Calculated properties

CuAu3Ga3AlTe8 (P-4, #81) by r²SCAN+rVV10 -> modulus of elasticity 59 GPa